| compound | space group | method | bulk modulus [GPa] |
|---|---|---|---|
| TaTi2Cr4Mo | Pmmm | MACE-MPA-0 (machine-learned potential) | 190 |